DFT results

compound	symmetry	case	functional	result
tetragonal La₁₀Ag₈ZnCu	I4/mmm	-	MACE-MPA-0 (machine-learned potential)	E_f -0.27 eV/atom
TaWMo3	I4mm	Zr substituting for W, 1 in 5	DFT (PBEsol)	substitution energy E_sub -0.01 eV
K2H6PbO6	R-3	In substituting for Pb, 1 in 4	r2SCAN+rVV10	total spin magnetic moment of the cell 1 Bohr magnetons; largest local magnetic moment (spin contribution) 0.064 Bohr magnetons
orthorhombic YPd₆Zn₅ (010) surface	Cmmm	18.5 Å thick film	DFT (PBEsol)	surface energy 1.61 J/m^2
monoclinic Y₃Sc₂AlN₆ (010) surface	C2/m	14.7 Å thick film	DFT (PBEsol)	calculated direct band gap 0.422 eV
cubic nickel germanate	Fd3̄m	Sb-on-Ni substitution (SbNi), 1 out of 8	DFT (PBEsol)	calculated largest energy gap near the Fermi level 0.203 eV; calculated HOMO-LUMO energy gap ΔE_HL 0.000 eV
orthorhombic ordered Sc₀.₅In₀.₅N (010) surface	Pmc2₁	18.3 Å thick film	DFT-LDA	calculated direct band gap 1.677 eV
Mg3CdZn2Se6	Cm	neutral Cd-on-Zn antisite (site 2 of 2), 36-atom cell, from the pure elements	PET-OMat-S (machine-learned potential)	ΔE_f 0.13 eV
tetragonal Hf₂Ge (101) surface	I4/mcm	6.1 Å thick film	DFT (PBEsol)	work function φ 3.52 eV
trigonal IrRhCoCu (112̄0) surface	P3m1	4.0 Å thick film	DFT (PBEsol)	surface energy 2.73 J/m^2
orthorhombic scandium oxyfluoride	Fddd	neutral O monovacancy (VO), 48 atoms/cell	hybrid DFT (HSE06)	calculated largest energy gap near the Fermi level 4.208 eV; calculated HOMO-LUMO energy gap ΔE_HL 2.380 eV
GeSi2	P-4m2	neutral Si vacancy (site 2 of 5), 48-atom cell	hybrid DFT (HSE06)	calculated HOMO-LUMO energy gap ΔE_HL 0.000 eV
tetragonal TiNb₃	P4/mmm	Zr-on-Ti substitution (ZrTi), 1 out of 8	hybrid DFT (HSE06)	density of electronic states g(E) within roughly 0.4 eV on either side of the Fermi level 1.238 states/eV per atom
monoclinic YSeO₃F (010) surface	P2₁/m	10.5 Å thick film	hybrid DFT (HSE06)	surface energy 0.44 J/m^2
Hf3ZrPd4Ge4	Pm	-	DFT (r2SCAN)	ρ 11.03 g/cm3; mean nearest-neighbour (NN) spacing 2.607 angstrom; unit-cell edge length a 6.664 angstrom; unit-cell parameter b 3.940 angstrom; c-axis length 7.704 angstrom; interaxial angle β in the conventional cell 90.04 deg
trigonal TiPtSe₃Te	P3m1	Rh-on-Pt substitution (RhPt), 1 out of 4	DFT (r2SCAN)	density of electronic states g(E) within roughly 0.4 eV on either side of the Fermi level 0.473 states/eV per atom